compound  symmetry  functional  calculated band gap with SOC [eV]
CH3NH3PoI3  Pm, no. 6  DFT-HSE06  0.00
Au2InSnBi  C2/m, no. 12  DFT-HSE06  0.00
RbCmS4  P4/nbm, no. 125  r²SCAN+rVV10  1.41
Ti10BSb6  P-31m  DFT-r2SCAN  0.00